Computed values

## Sr2Se3 (I41md)
GGA-PBEsol results
Hill-averaged shear modulus GH: 17.52 GPa
Young's modulus (Voigt–Reuss–Hill average): 45.78 GPa
stiffness matrix element C11: 75.09 GPa
stiffness matrix element C12: 6.40 GPa
stiffness matrix element C13: 29.50 GPa

## In2Ga3P3TeSe2 (Pmm2)
MACE-MPA-0 (machine-learned potential) results
Hill-averaged shear modulus GH: 23.67 GPa
Young's modulus (Voigt–Reuss–Hill average): 60.91 GPa
Γ-point frequency of the computational cell's topmost phonon branch: 340.3 1/cm
enthalpy of mixing ΔH_mix from the Pmm2 end members In2Ga3P3Se3 and In2Ga3P3Te3: -11.41 meV atom⁻¹
Poisson's ratio (Hill): 0.287
longitudinal sound velocity vl (polycrystalline): 4.077 km s⁻¹

## Ba3Hf2ZrO9 (Cmmm)
SevenNet-l3i5 (machine-learned potential) results
Hill-averaged shear modulus GH: 94.76 GPa
Young's modulus (Voigt–Reuss–Hill average): 236.1 GPa
Poisson's ratio (Hill): 0.245
longitudinal sound velocity vl (polycrystalline): 6.165 km s⁻¹
isotropic aggregate VS: 3.580 km s⁻¹
elastic-constant Debye temperature TD: 479.2 K

## Ba2NbS2Se2 (I4/mmm)
PET-OMat-S (machine-learned potential) results
Hill-averaged shear modulus GH: 27.32 GPa
Young's modulus (Voigt–Reuss–Hill average): 70.01 GPa
stiffness matrix element C11: 114.7 GPa
stiffness matrix element C12: 36.09 GPa
stiffness matrix element C13: 25.77 GPa
stiffness matrix element C33: 83.30 GPa

## CuAgCdGeS3Se (P1)
GGA-PBEsol results
Hill-averaged shear modulus GH: 21.87 GPa
Young's modulus (Voigt–Reuss–Hill average): 59.36 GPa
Γ-point frequency of the computational cell's topmost phonon branch: 356.9 1/cm
enthalpy of mixing ΔH_mix from the Cm end members Ag2CdGeS3Se and Cu2CdGeS3Se: 0.072 meV atom⁻¹
Poisson's ratio (Hill): 0.357
longitudinal sound velocity vl (polycrystalline): 4.377 km s⁻¹

## RhSc3S6 (R-3)
PET-OMat-S (machine-learned potential) results
Hill-averaged shear modulus GH: 45.64 GPa
Young's modulus (Voigt–Reuss–Hill average): 112.1 GPa
stiffness matrix element C11: 120.0 GPa
stiffness matrix element C12: 32.69 GPa
stiffness matrix element C13: 48.24 GPa
stiffness matrix element C33: 120.5 GPa

## B3P2N (Cmcm)
rVV10 results
Hill-averaged shear modulus GH: 53.56 GPa
Young's modulus (Voigt–Reuss–Hill average): 132.6 GPa
Γ-point frequency of the computational cell's topmost phonon branch: 1180 1/cm
Poisson's ratio (Hill): 0.237

## Cd4Se2STe (Pm)
GGA-PBEsol results
Hill-averaged shear modulus GH: 14.84 GPa
Young's modulus (Voigt–Reuss–Hill average): 40.52 GPa
Γ-point frequency of the computational cell's topmost phonon branch: 257.6 1/cm
enthalpy of mixing ΔH_mix from the Pm end members Cd4Se3Te and Cd4S3Te: 5.093 meV atom⁻¹
Poisson's ratio (Hill): 0.365
longitudinal sound velocity vl (polycrystalline): 3.544 km s⁻¹

## VAuGa (P-62m)
MACE-MPA-0 (machine-learned potential) results
remark: not the ground state; doubtful: it relaxed to a cell whose proportions differ from the given one's by over 8%
Hill-averaged shear modulus GH: 27.93 GPa
Young's modulus (Voigt–Reuss–Hill average): 77.55 GPa
stiffness matrix element C11: 174.2 GPa
stiffness matrix element C12: 137.7 GPa
stiffness matrix element C13: 92.60 GPa
stiffness matrix element C33: 114.0 GPa

## BiGaS3 (P21/m)
PET-OMAD-S (machine-learned potential) results
Hill-averaged shear modulus GH: 10.05 GPa
Young's modulus (Voigt–Reuss–Hill average): 26.24 GPa
Poisson's ratio (Hill): 0.306
longitudinal sound velocity vl (polycrystalline): 2.697 km s⁻¹
isotropic aggregate VS: 1.426 km s⁻¹
elastic-constant Debye temperature TD: 161.9 K

## Ba2ZnO2Br2 (C2/m)
MACE-MPA-0 (machine-learned potential) results
Hill-averaged shear modulus GH: 11.54 GPa
Young's modulus (Voigt–Reuss–Hill average): 30.82 GPa
Γ-point frequency of the computational cell's topmost phonon branch: 669.6 1/cm
Poisson's ratio (Hill): 0.335
longitudinal sound velocity vl (polycrystalline): 3.100 km s⁻¹
isotropic aggregate VS: 1.545 km s⁻¹

## LaMoN3 (Cmcm)
GGA-PBEsol results
Hill-averaged shear modulus GH: 55.79 GPa
Young's modulus (Voigt–Reuss–Hill average): 147.3 GPa
Poisson's ratio (Hill): 0.320
longitudinal sound velocity vl (polycrystalline): 5.829 km s⁻¹
isotropic aggregate VS: 3.001 km s⁻¹